DFT results

Cs4BiNbI12 [R-3m] / DFT-PBEsol (remark: doubtful) / hole mass (harmonic mean over directions): 1.312 m_e
Zn3In2Si3N8 [Pm], -1% uniaxial strain along [100] / DFT-PBEsol (remark: doubtful) / hole mass (harmonic mean over directions): 0.766 m_e
Ti5SiN8 [F-43m], +1% biaxial strain in the (001) plane / DFT (r2SCAN) / hole mass (harmonic mean over directions): 0.683 m_e / energy relative to the unstrained cell: 2.482 meV/atom / mean in-plane stress, positive in tension: 4.051 GPa
PbY2ZrO6 [I-42m] / DFT-PBEsol / hole mass (harmonic mean over directions): 1.559 m_e